Calculated properties

Heusler Pd2MnAl in Fm-3m, No. 225, (110)-oriented surface
functional: DFT-r2SCAN
work function: 4.56 eV

TiWB3 in Cmcm, No. 63, (131)-oriented surface
functional: DFT-r2SCAN
work function: 4.63 eV

SrAg4Cd in Cmmm, (010) surface
functional: DFT-r2SCAN
work function: 2.99 eV

beta-tungsten monoboride in Cmcm, No. 63, (111)-oriented surface
functional: DFT-r2SCAN
work function: 4.78 eV

MoSn2 in P6_222, No. 180, (20-23)-oriented surface
functional: r2SCAN+rVV10
work function: 4.37 eV

HoCoSi2 in Cmcm, No. 63, (100)-oriented surface, no spin
functional: DFT-r2SCAN
work function: 4.21 eV

Sc3Rh4Hg in R-3m, No. 166, (01-15)-oriented surface
functional: DFT-r2SCAN
work function: 3.70 eV

Sr2Ca3Bi4 in P2_1/c, No. 14, (11-3)-oriented surface
functional: r2SCAN+rVV10
work function: 3.46 eV

Sc4FeAl3 in P4/mmm, No. 123, (104)-oriented surface
functional: DFT-r2SCAN
work function: 3.78 eV

ScNi in Pm-3m, No. 221, (211)-oriented surface, no spin
functional: DFT-r2SCAN
work function: 3.30 eV

Ti4N5 in I4/m, No. 87, (001)-oriented surface
functional: DFT-r2SCAN
work function: 3.85 eV

Mn2Al in I4/mmm, (103) surface
functional: DFT-r2SCAN
work function: 4.51 eV